At the DFT (PBE) level, orthorhombic Pd4CsP2 (No. 65) shows a current spin polarization P (majority minus minority) of 0.0 %.